Simulation summary

DFT (r2SCAN) gives MoB (space group I4_1/amd) a vibrational contribution to the free energy at 50 K of 73 meV per atom, a vibrational contribution to the free energy at 100 K of 72 meV per atom, a vibrational contribution to the free energy at 200 K of 66 meV per atom, a vibrational contribution to the free energy at 298 K of 53 meV per atom, a vibrational contribution to the free energy at 600 K of -23 meV per atom and a vibrational contribution to the free energy at 1000 K of -178 meV per atom.